First-principles data

IrH(PF3)4 on O-precovered Ir(111) (5.0 O/nm²), 1.61 nm² cell | rev-vdW-DF2 | adsorbate net charge from Bader charge analysis: -0.04 e | ΔΦ (after minus before adsorption): -0.20 eV | harmonic ν_max of the adsorbate: 1987 cm-1
RuOCp adsorbed on Ru(0001) | rev-vdW-DF2 | adsorbate net charge from Bader charge analysis: -0.51 e | ΔΦ_ads at an area of 1.02 nm² per adsorbate: -1.02 eV | harmonic ν_max of the adsorbate: 3155 cm-1
HBr on Si(100)(2×1) with a single OH and a single H on each dimer, the OH groups aligned on one side of the row, coverage 0.85 per nm², intact | r²SCAN+rVV10 (remark: at best metastable, as a reacted form is lower in r2SCAN+rVV10) | Q_Bader(adsorbate), net: -0.06 e | vacuum level shift ΔE_vac due to adsorption: 0.47 eV
AlCl3 on (2×1) Si0.5Ge0.5(100) with the dimer dangling bonds saturated by chlorine, one Cl per dimer atom, coverage 0.82 per nm², intact | r²SCAN+rVV10 (remark: one random arrangement of the alloy) | Q_Bader(adsorbate), net: 0.00 e | vacuum level shift ΔE_vac due to adsorption: 0.64 eV
SiF3 adsorbed on Mo(321) | rev-vdW-DF2 | adsorbate net charge from Bader charge analysis: -0.78 e | ΔΦ_ads at an area of 1.11 nm² per adsorbate: 0.35 eV | harmonic ν_max of the adsorbate: 793 cm-1
HfCl4 on hydroxylated monoclinic ZrO2(001) with 7.5 bridging OH per nm², coverage 0.93 per nm², intact | r²SCAN+rVV10 | Q_Bader(adsorbate), net: -0.11 e | vacuum level shift ΔE_vac due to adsorption: 1.04 eV
cyclo[C(CH2CH3)(Si)CHCHCHCH] adsorbed on Ni-terminated δ-Ni2Si(100) (axes b < a < c) | rev-vdW-DF2 | adsorbate net charge from Bader charge analysis: 0.07 e | ΔΦ_ads at an area of 1.05 nm² per adsorbate: -0.82 eV | harmonic ν_max of the adsorbate: 3094 cm-1
EtSH adsorbed on fluorinated rutile TiO2(110), with 5.2 terminal F and 5.2 bridging F per nm², coverage 0.87 per nm², intact | r²SCAN+rVV10 (remark: the surface is metastable, as it has a lower form) | Q_Bader(adsorbate), net: 0.29 e | vacuum level shift ΔE_vac due to adsorption: -1.01 eV
SiHF2 on a tetragonal MoSi2(110) surface terminated by both Mo and Si atoms | rev-vdW-DF2 | adsorbate net charge from Bader charge analysis: -0.35 e | ΔΦ_ads at an area of 1.25 nm² per adsorbate: 0.47 eV | harmonic ν_max of the adsorbate: 1528 cm-1
SiH3(NMe2) adsorbed on aminated monoclinic HfO2(001), with 3.8 bridging NH2 and 3.8 bridging OH per nm², coverage 0.95 per nm², intact | r²SCAN+rVV10 (remark: the surface is metastable, as it has a lower form) | Q_Bader(adsorbate), net: 0.03 e | vacuum level shift ΔE_vac due to adsorption: -0.27 eV
TiN(111) with 1 ML NH on the next N sites and adsorbed HCOOH, coverage 1.08 per nm², intact | r²SCAN+rVV10 (remark: an idealized termination) | Q_Bader(adsorbate), net: -0.05 e | change in surface work function due to the adsorbate: 0.34 eV
MoCl2(ads) on β-Mo2N(001) (Mo/N-term.) | rev-vdW-DF2 | adsorbate net charge from Bader charge analysis: -0.62 e | ΔΦ_ads at an area of 1.08 nm² per adsorbate: 0.13 eV | harmonic ν_max of the adsorbate: 336 cm-1
[AlF(CH3CH(CH2)CH3)3] adsorbed on Al3Ta(110) terminated by a layer of Al atoms | rev-vdW-DF2 | adsorbate net charge from Bader charge analysis: -1.04 e | ΔΦ_ads at an area of 1.86 nm² per adsorbate: 0.25 eV | harmonic ν_max of the adsorbate: 3001 cm-1
HexSH adsorbed on hydroxylated α-Al2O3(0001), with 15.3 bridging OH per nm², coverage 0.73 per nm², intact | r²SCAN+rVV10 | Q_Bader(adsorbate), net: 0.01 e | vacuum level shift ΔE_vac due to adsorption: 0.12 eV
incoming C atom adsorbed on Rh(111) with 4.0 I per nm² already on the surface, 1.01 nm² cell | rev-vdW-DF2 | adsorbate net charge from Bader charge analysis: -0.39 e | ΔΦ (after minus before adsorption): 0.08 eV | harmonic ν_max of the adsorbate: 579 cm-1
surface-bound BC on silicon-terminated NbSi2(10-12) | rev-vdW-DF2 | adsorbate net charge from Bader charge analysis: -2.05 e | ΔΦ_ads at an area of 1.53 nm² per adsorbate: -0.03 eV | harmonic ν_max of the adsorbate: 1262 cm-1